First-principles data

YZnSn (No. 194) (+0.5% (0001) biaxial strain) was studied in DFT (PBEsol), where its volume equals 22 Å^3/atom.